{"compound": "hexagonal Ta2AlC(0001) covered by hexagonal Ta3AlC2(0001)", "method": "r2SCAN+rVV10", "separation work [J/m²]": 6.99, "shortest distance across the interface [Å]": 2.99, "CPD [eV]": -0.07}